Calculated properties

Task: estimate the hybrid DFT (HSE06) result for a Zn interstitial defect (Znᵢ) in a-N-Si (42.9 at.% Si, balance N) (remark: this method failed its lab check in oxides; a learned potential made the glass).
Answer: standard deviation over sites of the transition level above valence band (+2/+1) 0.34 eV, standard deviation over sites of the transition level above valence band (+1/0) 0.24 eV and standard deviation over sites of the transition level above valence band (+2/0) 0.25 eV

Task: estimate the hybrid DFT (HSE06) result for Cl on O's site in amorphous Ta2O5 (remark: this method failed its lab check; a learned potential made the glass).
Answer: standard deviation over sites of the transition level above valence band (+1/0) 0.19 eV

Q: What does hybrid DFT (HSE06) give for Nb on Si's site in amorphous Si2N2O (remark: this method failed its lab check in oxides; a learned potential made the glass)?
A: The standard deviation over sites of the transition level above valence band (+1/0) is 0.39 eV and the standard deviation over sites of the transition level above valence band (0/-1) is 0.99 eV.